formula  case  method  remark  result
Zr(NEtMe)4 adsorbed on bare hexagonal La2O3(0001)  coverage 0.83 per nm², intact  r2SCAN+rVV10  not checked against measurements  energy of adsorption, negative when adsorption is favorable -2.73 eV
SiMe3Cl adsorbed on bare TaC(100)  coverage 0.78 per nm², intact  r2SCAN+rVV10  this method missed its lab check; at best metastable, as a reacted form is lower in r2SCAN+rVV10  energy of adsorption, negative when adsorption is favorable -0.78 eV
SiH2I2 on Si-terminated C54 TiSi2(111) with a preadsorbed iodine density of 5.9 × 10¹⁴ atoms/cm²  1.36 nm² cell  RPBE//rev-vdW-DF2  the same calculation in rev-vdW-DF2 missed its lab check on clean surfaces; the layer has a lower arrangement that the search missed  Ead (negative = bound) 0.49 eV
GeCl4/Si(111):H, with each top-layer Si bonded to a single H  coverage 0.87 per nm², intact  ωB97M-V//r2SCAN+rVV10  not checked against measurements  energy of adsorption, negative when adsorption is favorable -0.35 eV
EtSH adsorbed on α-cristobalite SiO2(101) with 4.9 NH2 per nm²  coverage 0.61 per nm², intact  rev-vdW-DF2//r2SCAN+rVV10  not checked against measurements; the surface is metastable, as it has a lower form  energy of adsorption, negative when adsorption is favorable -0.47 eV
WCl5 on the clean wurtzite ZnO(10-10) surface  coverage 0.75 per nm², intact  RPBE-D3//r2SCAN+rVV10  not checked against measurements; a bond of the surface opens  energy of adsorption, negative when adsorption is favorable -3.16 eV
tmeda adsorbed on Si-terminated NiSi2(111) precovered with 15.6 Ni per nm²  1.15 nm² cell, tmeda: tetramethylethylenediamine  RPBE//rev-vdW-DF2  the same calculation in rev-vdW-DF2 missed its lab check on clean surfaces  Ead (negative = bound) -0.38 eV; ΔΔE_ads vs. clean surface (positive = weaker binding) -0.55 eV
SiH2Cl2* on N(CH3)2-precovered Si-terminated t-WSi2(112) (4.0 N(CH3)2 per nm²)  1.24 nm² cell  rev-vdW-DF2  this method missed its lab check on clean surfaces  Ead (negative = bound) -0.32 eV; ΔΔE_ads vs. clean surface (positive = weaker binding) 0.06 eV